Computed values

Calculations on the (N_{i}–H_{i}) defect complex in baddeleyite-type hafnia (ground-state configuration in each charge state) with HSE06 (remark: the pair may not be bound; the supercell may bias an open shell's anisotropy; not checked against measurements) yield a lowest eigenvalue of the elastic dipole tensor in charge state +3, with the Fermi level at the VBM (positive for lattice expansion) of 4.6 eV, an intermediate principal value of the elastic dipole tensor (positive = expansive) for charge state +3, Fermi level at the VBM of 13.6 eV and a largest principal elastic dipole component, q = +3, Fermi level referenced to and set at the VBM (positive sign for lattice dilation) of 16.7 eV.
With PBEsol (partly with r²SCAN force constants) + T-matrix and Boltzmann transport, we obtain for Ir on C's site in 3C-SiC (F-43m) (charge +1, no free-carrier scattering, 1e20 defects/cm³, 300 K, relaxation-time approximation) (remark: the same calculation in r2SCAN missed its lab check on dopants that give free carriers; the defect's scattering is probably a little low; from a small supercell, whose images affect the defect strongly) a phonon frequency at 50% cumulative lattice thermal conductivity of 5.8 THz and a MFP at the 50% point of the phonon thermal conductivity accumulation function of 140 nm.
With ωB97M-V//r²SCAN+rVV10, we obtain for butylsilane adsorbed on amorphous Al2O3 with 7.2 OH/nm² (supercell area of 1.11 nm²) (remark: not checked against measurements; includes a surface proton's move; one patch of a glass that a learned potential made; the slab has a lower form) an adsorption energy for molecular (undissociated) adsorption, negative if favorable of -0.88 eV.
With TASK, we obtain for Si4O5N2/Si(001) interface with a nearby nitrogen vacancy (d = 1.9 Å from interface 2 into a-Si4O5N2, local coordination 3 × Si) (remark: one site in one model; one charge is only metastable; the defect moves or rebonds away from this site; a lower state of another sort isn't counted; the same calculation in HSE06 missed its lab check) a Fermi energy relative to the Si VBM at which charge states +1 and 0 are equally stable of 1.44 eV.
Calculations on polar orthorhombic (Pca21) ZrO2 (-3% biaxial strain relative to the polar phase's (001) plane, lowest-energy orientation for this phase) with HSE06 on r²SCAN+rVV10 geometries (remark: not checked against measurements) yield a computed band gap of 5.4 eV.
Calculations on Al_{i} migration in MgO (magnesium oxide) (path: the lowest for long-range travel, charge +3) with r2SCAN (remark: not checked against measurements) yield a diffusion barrier at -1.5% volume change under isotropic (hydrostatic) strain of 1.222 eV, a diffusion barrier at +1.5% volume change under isotropic (hydrostatic) strain of 1.215 eV, a diffusion barrier with -2% equibiaxial strain applied in the (001) plane (most favourable orientation) of 1.133 eV, an E_m under [110] uniaxial stress at -1% strain (most favourable orientation) of 1.199 eV and an E_m under [110] uniaxial stress at +1% strain (most favourable orientation) of 1.206 eV.
With rev-vdW-DF2//r²SCAN+rVV10, we obtain for an inhibitor layer of 3-hexyne (bound by hexyne + H* → C6H11*) on amorphous WO3 with 4.1 OH per nm² (a model of tungsten's native oxide) (1.46 nm² cell) (remark: r2SCAN+rVV10 missed its lab check on layers' densities and losses; one patch of a glass that a learned potential made) a coverage at saturation, defined by site exhaustion or by further molecules gaining over 0.5 eV less than the first of 2.7 molecules per nm².
Calculations on the ionization equilibrium [Ir(OH)3(H2O)3]⁺ ⇌ H⁺ + [Ir(OH)4(H2O)2] in aqueous media with ωB97M-V/SMD//B3LYP-D4 with 12 explicit outer waters (remark: this method missed its lab check; the method's mean absolute error on like measurements is 1.6 log units) yield a pK_a at 25 °C of 3.6 and a standard molar Gibbs energy of reaction at 25 °C of 20.4 kJ/mol.